First-principles data

Compound, Space group, Case, Functional, Density of states within about 0.4 eV of the Fermi level [states/eV per atom]
RuCuAl4, No. 97, "neutral missing Ru atom, calculated in a cell of 24 atoms", PBEsol, 0.440